Computed values

| Compound | Space group | Functional | Remark | Energy relative to the Immm phase [meV atom⁻¹] |
|---|---|---|---|---|
| Ti$_3$Ru | Fm-3m | MACE-MPA-0 (machine-learned potential) | - | 100.6 |
| CaO$_2$ | Cmcm | HSE | doubtful: it includes the strain energy of another functional's geometry | 42.16 |